{"compound": "non-crystalline In–Ga–Zn oxide with [In]:[Ga]:[Zn] = 1:1:4", "system": "O atom (bonded to 1 In and 3 Zn; 3.35 Å from the defect) at an O vacancy holding one H (charge -1; as H on metal; the missing O was bonded to 1 Ga and 3 Zn; nearest metals Ga at 1.7 Å, Zn at 2.0 Å, Zn at 2.5 Å, Zn at 2.6 Å and Zn at 3.3 Å)", "method": "r2SCAN meta-GGA", "remark": "not checked against measurements; a learned potential made the glass; it may ionize in a larger cell; metals trap two of the electrons, and in HSE06 such forms are almost never as stable as charge +1; includes a lasting rearrangement of the glass; without the cell's charged background, about 0.2 eV higher per unit of positive charge; with the core hole its sign may differ", "O 1s binding energy shift in the initial-state approximation, relative to the O mean in the pristine film [eV]": -0.78, "ΔE_B(O 1s, initial state) with respect to the same site in the defect-free cell [eV]": -0.46}
{"compound": "amorphous In-Zn oxide (In:Zn = 1:3)", "system": "O atom (neighbours Zn at 1.93 Å (which has 4 O), Zn at 2.08 Å (4 O), In at 2.13 Å (4 O), In at 2.48 Å (6 O); 1.81 Å from the defect) at an O vacancy (charge +2; the missing O was bonded to 4 In; nearest metals In at 2.2 Å, In at 2.5 Å, In at 2.6 Å, In at 2.6 Å and Zn at 2.9 Å)", "method": "r2SCAN meta-GGA", "remark": "not checked against measurements; a learned potential made the glass; without the cell's charged background, about 0.2 eV higher per unit of positive charge; with the core hole its sign may differ", "O 1s binding energy shift in the initial-state approximation, relative to the O mean in the pristine film [eV]": 1.06, "ΔE_B(O 1s, initial state) with respect to the same site in the defect-free cell [eV]": 0.84}
{"compound": "amorphous In-Ga-Zn oxide (In:Ga:Zn = 1:3:6)", "system": "O atom (bonded to 1 In, 1 Ga and 1 Zn; 3.23 Å from the defect) at an O vacancy (charge +2; the missing O was bonded to 4 Zn; nearest metals Zn at 2.2 Å, Zn at 2.3 Å, Zn at 2.5 Å, Zn at 2.6 Å and Zn at 2.7 Å)", "method": "r2SCAN meta-GGA", "remark": "not checked against measurements; a learned potential made the glass; without the cell's charged background, about 0.2 eV higher per unit of positive charge; with the core hole its sign may differ", "O 1s binding energy shift in the initial-state approximation, relative to the O mean in the pristine film [eV]": -0.10, "ΔE_B(O 1s, initial state) with respect to the same site in the defect-free cell [eV]": 0.15}
{"compound": "non-crystalline In–Ga–Zn oxide with [In]:[Ga]:[Zn] = 4:1:1", "system": "O atom (bonded to 3 In; 2.54 Å from the defect) at an O vacancy holding one H (charge -1; as H on metal; the missing O was bonded to 2 In and 2 Ga; nearest metals Ga at 1.8 Å, Ga at 2.2 Å, In at 2.3 Å, In at 2.3 Å and Ga at 3.4 Å)", "method": "r2SCAN meta-GGA", "remark": "not checked against measurements; a learned potential made the glass; the structure isn't a minimum in HSE06; it may ionize in a larger cell; metals trap two of the electrons, and in HSE06 such forms are almost never as stable as charge +1; without the cell's charged background, about 0.2 eV higher per unit of positive charge; with the core hole its sign may differ", "O 1s binding energy shift in the initial-state approximation, relative to the O mean in the pristine film [eV]": -0.23, "ΔE_B(O 1s, initial state) with respect to the same site in the defect-free cell [eV]": 0.00}
{"compound": "a-InGaZnO4 cooled at a rate of 3 × 10¹² K/s", "system": "O atom (bonded to 1 In, 1 Ga and 1 Zn; 2.79 Å from the defect) at an O vacancy (charge +2; the missing O was bonded to 1 In, 1 Ga and 2 Zn; nearest metals Zn at 2.1 Å, Zn at 2.2 Å, Ga at 2.2 Å, In at 2.3 Å and Ga at 2.9 Å)", "method": "r2SCAN meta-GGA", "remark": "not checked against measurements; a learned potential made the glass; without the cell's charged background, about 0.2 eV higher per unit of positive charge; with the core hole its sign may differ", "O 1s binding energy shift in the initial-state approximation, relative to the O mean in the pristine film [eV]": 0.01, "ΔE_B(O 1s, initial state) with respect to the same site in the defect-free cell [eV]": 0.07}
{"compound": "amorphous InZnO_x (In/Zn = 1/1)", "system": "O atom (bonded to 4 In; 3.98 Å from the defect) at interstitial H (charge +1; as a hydroxyl; nearest metals Zn at 2.3 Å, Zn at 2.5 Å, In at 2.6 Å, Zn at 2.9 Å and In at 2.9 Å)", "method": "r2SCAN meta-GGA", "remark": "not checked against measurements; a learned potential made the glass; without the cell's charged background, about 0.2 eV higher per unit of positive charge; with the core hole its sign may differ", "O 1s binding energy shift in the initial-state approximation, relative to the O mean in the pristine film [eV]": 0.42, "ΔE_B(O 1s, initial state) with respect to the same site in the defect-free cell [eV]": 0.01}
{"compound": "amorphous In-Ga oxide (In:Ga = 1:1)", "system": "O atom (bonded to 2 In and 1 Ga; 2.89 Å from the defect) at an O vacancy holding one H (charge +1; as H on metal; the missing O was bonded to 3 In; nearest metals In at 2.0 Å, In at 2.2 Å, In at 2.5 Å, Ga at 3.4 Å and In at 3.4 Å)", "method": "r2SCAN meta-GGA", "remark": "not checked against measurements; a learned potential made the glass; without the cell's charged background, about 0.2 eV higher per unit of positive charge; with the core hole its sign may differ", "O 1s binding energy shift in the initial-state approximation, relative to the O mean in the pristine film [eV]": -0.19, "ΔE_B(O 1s, initial state) with respect to the same site in the defect-free cell [eV]": 0.36}
{"compound": "non-crystalline In–Ga–Zn oxide with [In]:[Ga]:[Zn] = 5:1:6", "system": "O atom (bonded to 2 In and 2 Zn; 3.64 Å from the defect) (the lower in shift of 2 such) at an O vacancy holding one H (charge -1; as H on metal; the missing O was bonded to 1 In, 1 Ga and 1 Zn; nearest metals In at 1.7 Å, In at 2.0 Å, In at 2.3 Å, Zn at 2.3 Å and Zn at 3.7 Å)", "method": "r2SCAN meta-GGA", "remark": "not checked against measurements; a learned potential made the glass; the structure isn't a minimum in HSE06; metals trap two of the electrons, and in HSE06 such forms are almost never as stable as charge +1; without the cell's charged background, about 0.2 eV higher per unit of positive charge; with the core hole its sign may differ", "O 1s binding energy shift in the initial-state approximation, relative to the O mean in the pristine film [eV]": 0.17, "ΔE_B(O 1s, initial state) with respect to the same site in the defect-free cell [eV]": -0.01}
{"compound": "non-crystalline In–Ga–Zn oxide with [In]:[Ga]:[Zn] = 2:1:2", "system": "O atom (bonded to 3 In and 1 Zn; 3.04 Å from the defect) at an O vacancy holding one H (charge +1; as H on metal; the missing O was bonded to 2 Ga and 1 Zn; nearest metals Ga at 1.8 Å, Zn at 2.1 Å, Ga at 2.3 Å, Zn at 2.9 Å and In at 3.2 Å)", "method": "r2SCAN meta-GGA", "remark": "not checked against measurements; a learned potential made the glass; without the cell's charged background, about 0.2 eV higher per unit of positive charge; with the core hole its sign may differ", "O 1s binding energy shift in the initial-state approximation, relative to the O mean in the pristine film [eV]": 0.18, "ΔE_B(O 1s, initial state) with respect to the same site in the defect-free cell [eV]": 0.03}
{"compound": "non-crystalline In–Ga–Zn oxide with [In]:[Ga]:[Zn] = 1:2:1", "system": "O atom (bonded to 1 In and 2 Ga; 3.19 Å from the defect) at an O vacancy holding two H (charge +2; as one H on metal and a hydroxyl; the missing O was bonded to 1 In, 2 Ga and 1 Zn; nearest metals Zn at 1.8 Å, In at 2.0 Å, Ga at 2.4 Å, Ga at 2.8 Å and Ga at 3.2 Å)", "method": "r2SCAN meta-GGA", "remark": "not checked against measurements; a learned potential made the glass; includes a lasting rearrangement of the glass; without the cell's charged background, about 0.2 eV higher per unit of positive charge; with the core hole its sign may differ", "O 1s binding energy shift in the initial-state approximation, relative to the O mean in the pristine film [eV]": 0.09, "ΔE_B(O 1s, initial state) with respect to the same site in the defect-free cell [eV]": 0.11}
{"compound": "non-crystalline In–Ga–Zn oxide with [In]:[Ga]:[Zn] = 1:3:2", "system": "O atom (bonded to 2 Ga and 1 Zn; to 2 Ga and 2 Zn without the defect; 3.20 Å from the defect) at an O vacancy holding one H (charge -1; as H on metal; the missing O was bonded to 1 Ga and 3 Zn; nearest metals Ga at 1.6 Å, Zn at 1.6 Å, Ga at 2.0 Å, Ga at 3.2 Å and Ga at 3.3 Å)", "method": "r2SCAN meta-GGA", "remark": "not checked against measurements; a learned potential made the glass; it may ionize in a larger cell; metals trap two of the electrons, and in HSE06 such forms are almost never as stable as charge +1; without the cell's charged background, about 0.2 eV higher per unit of positive charge; with the core hole its sign may differ", "O 1s binding energy shift in the initial-state approximation, relative to the O mean in the pristine film [eV]": 0.10, "ΔE_B(O 1s, initial state) with respect to the same site in the defect-free cell [eV]": 0.05}
{"compound": "non-crystalline In–Ga–Zn oxide with [In]:[Ga]:[Zn] = 2:1:3", "system": "O atom (bonded to 2 In and 1 Ga; to 3 In and 1 Ga without the defect; 3.45 Å from the defect) at an O vacancy holding one H (charge +1; as H on metal; the missing O was bonded to 1 In and 2 Zn; nearest metals Zn at 2.0 Å, Zn at 2.2 Å, In at 2.5 Å, Zn at 3.0 Å and In at 3.1 Å)", "method": "r2SCAN meta-GGA", "remark": "not checked against measurements; a learned potential made the glass; without the cell's charged background, about 0.2 eV higher per unit of positive charge; with the core hole its sign may differ", "O 1s binding energy shift in the initial-state approximation, relative to the O mean in the pristine film [eV]": 0.36, "ΔE_B(O 1s, initial state) with respect to the same site in the defect-free cell [eV]": -0.12}